Simulation summary

Hf2TaNbN4 [P3m1, #156] was studied in r2SCAN meta-GGA, where its formation energy equals -1.54 eV per atom. Ba2LuVO6 [Fm-3m, #225] was studied in DFT-LDA, where its formation energy equals -3.28 eV per atom. LaPtP [P-6m2, #187] was studied in PET-OMAD-S (machine-learned potential), where its formation energy equals -1.45 eV per atom. Nb2NiAl8 [P4/mmm, #123] was studied in HSE06 hybrid DFT, where its formation energy equals -0.38 eV per atom. Within LAK, BaCu2Al [R-3m, #166] is found to have a formation energy of -0.21 eV per atom. Mg2Ni3As [R-3m, #166] was studied in RPA@r²SCAN, where its formation energy equals -0.38 eV per atom. HfRhPt [P63/mmc, #194] was studied in r2SCAN meta-GGA, where its formation energy equals -0.99 eV per atom. Within r2SCAN meta-GGA, Mo3B2 [P4/mbm] is found to have a formation energy of -0.40 eV per atom. CoNiAl2 [Cm, #8] was studied in HSE06 hybrid DFT (remark: doubtful: it includes the strain energy of another functional's geometry), where its formation energy equals -0.41 eV per atom. Within MACE-MPA-0 (machine-learned potential), Lu3ScTi2Co6 [Cm, #8] is found to have a formation energy of -0.29 eV per atom. Ba2SrSi6 [R-3, #148] was studied in vdW-DF-C09, where its formation energy equals -0.51 eV per atom. CaAgBiO4 [I-4, #82] was studied in RPA@r²SCAN (remark: doubtful: it includes the strain energy of another functional's geometry), where its formation energy equals -1.17 eV per atom. Within DFT (PBEsol), K2CuIrH6 [P-3m1] is found to have a formation energy of -0.32 eV per atom. ordered Hf0.25Zr0.75O2 [Pm, #6] was studied in DFT (PBEsol) (remark: doubtful: two programs disagree under PBEsol), where its formation energy equals -3.46 eV per atom. ordered Zr0.5Ti0.5Zn2 [F-43m, #216] was studied in r2SCAN meta-GGA, where its formation energy equals -0.34 eV per atom. Ga4SnO8 [C2/m] was studied in PBEsol+D3(BJ) (remark: doubtful: it includes the strain energy of another functional's geometry), where its formation energy equals -1.96 eV per atom. TiNbAu [P4/nmm, #129] was studied in HSE06 hybrid DFT, where its formation energy equals -0.29 eV per atom. Pt2CuAl [P4/mmm, #123] was studied in HSE06 hybrid DFT (remark: doubtful: it includes the strain energy of another functional's geometry), where its formation energy equals -0.85 eV per atom. Within r2SCAN meta-GGA, Ti3Fe [Immm, #71] is found to have a formation energy of -0.08 eV per atom. Within DFT-LDA, Co4Mn3Fe [Im-3m, #229] is found to have a formation energy of 0.12 eV per atom. Within DFT-LDA, Hg3Se2Te [Pmm2, #25] is found to have a formation energy of -0.17 eV per atom. InLiSn [F-43m, #216] was studied in OFR2, where its formation energy equals -0.14 eV per atom. Within r2SCAN meta-GGA, NbAuAl [P-6m2, #187] is found to have a formation energy of -0.29 eV per atom. Within DFT (PBEsol), LiAgPb2Br6 [R3, #146] is found to have a formation energy of -1.02 eV per atom. SnPbGe2 [Pmc21, #26] was studied in r2SCAN meta-GGA, where its formation energy equals 0.15 eV per atom. Within SevenNet-l3i5 (machine-learned potential), GdY3Ir6Ga2 [R3m] is found to have a formation energy of -0.84 eV per atom. Within DFT (PBEsol), ordered W0.5Mo0.5Si [P21/m, #11] is found to have a formation energy of -0.29 eV per atom. Within DFT (PBEsol), CsNaCdTe2 [I-4m2, #119] is found to have a formation energy of -0.80 eV per atom. Within LAK, Cu2CdSnTe4 [I-42m, #121] (remark: doubtful: it includes the strain energy of another functional's geometry) is found to have a formation energy of -0.30 eV per atom. ordered Mg0.875Cd0.125O [Cmmm, #65] was studied in r2SCAN meta-GGA, where its formation energy equals -2.76 eV per atom. Within DFT (PBEsol), ZrAuF6 [P-1, #2] (remark: doubtful: it includes the strain energy of another functional's geometry) is found to have a formation energy of -2.53 eV per atom. KO [P63/mmc] was studied in DFT (PBEsol), where its formation energy equals -1.05 eV per atom. In the lab, K2O2 (Cmce) shows a formation enthalpy of -494.1 kJ/mol (298.15 K).